Q: What does HSE06 hybrid DFT give for the point defect Pt_Ga in gallium mononitride (GaN) (charge 0, spin 3/2, about C3v symmetry, nucleus: Ga with 4 N at 1.94 to 1.95 Å, 3.22 Å from the atom with the most spin, mean of 3 alike) (remark: the isotropic part lacks core polarization)?
A: The ⁶⁹Ga A-tensor eigenvalue of least magnitude is -1.68 MHz, the ⁶⁹Ga principal hyperfine coupling constant (second largest in magnitude) is -3.50 MHz and the largest-magnitude principal value of the ⁶⁹Ga hyperfine tensor is -4.55 MHz.

Task: estimate the HSE06 hybrid DFT result for the point defect Va_In in indium gallium zinc oxide (InGaZnO4) (P2/m) (Ga and Zn ordered in rows, charge -1, spin 1, on the In site with 6 O at a mean 2.19 Å, about C2h symmetry, nucleus: Ga with 5 O at 1.87 to 2.17 Å, 4.8 Å from the atom with the most spin, mean of 4 alike) (remark: this charge is never the stable one; the isotropic part lacks core polarization).
Answer: ⁶⁹Ga A-tensor eigenvalue of least magnitude -1.28 MHz, ⁶⁹Ga principal hyperfine coupling constant (second largest in magnitude) -1.59 MHz and largest-magnitude principal value of the ⁶⁹Ga hyperfine tensor -1.64 MHz

Q: What does HSE06 hybrid DFT give for the O_i–O_i complex in beta-gallium sesquioxide (charge -1, spin 1/2, about Ci symmetry, nucleus: Ga with 6 O at 1.94 to 2.11 Å, 4.26 Å from the atom with the most spin, mean of 2 alike) (remark: this charge is never the stable one; the isotropic part lacks core polarization)?
A: The ⁶⁹Ga A-tensor eigenvalue of least magnitude is 2.66 MHz, the ⁶⁹Ga principal hyperfine coupling constant (second largest in magnitude) is 2.71 MHz and the largest-magnitude principal value of the ⁶⁹Ga hyperfine tensor is 6.72 MHz.

Q: What does HSE06 hybrid DFT give for Ga on As's site in zinc-blende GaAs (F-43m) (charge +1, spin 3/2, about Td symmetry, nucleus: Ga with 4 Ga at 2.56 to 2.59 Å, part of the defect and with the most spin) (remark: the ground state is unsure; the isotropic part lacks core polarization)?
A: The ⁶⁹Ga A-tensor eigenvalue of least magnitude is -119 MHz, the ⁶⁹Ga principal hyperfine coupling constant (second largest in magnitude) is -119 MHz and the largest-magnitude principal value of the ⁶⁹Ga hyperfine tensor is -119 MHz.

Q: What does HSE06 hybrid DFT give for the Ga_Si–B_Si complex in elemental silicon (Si) (charge -1, spin 1/2, about C3v symmetry, nucleus: Ga with 1 B at 2.32 Å and 3 Si at 2.42 to 2.43 Å, part of the defect, 2.32 Å from the atom with the most spin) (remark: probably depends on the cell's size; the isotropic part lacks core polarization)?
A: The ⁶⁹Ga A-tensor eigenvalue of least magnitude is -52.5 MHz, the ⁶⁹Ga principal hyperfine coupling constant (second largest in magnitude) is -52.5 MHz and the largest-magnitude principal value of the ⁶⁹Ga hyperfine tensor is 87.1 MHz.